DFT results

TiZr2O3 (space group P-62m) (gap: HSE06, wavelength: 430, period: 100, width: 30, height: 150) was studied in r2SCAN, with independent particles, where its Re(ñ) of the film at 430 nm equals 2.41 and its thin-film extinction coefficient (k) at λ = 430 nm equals 3.00.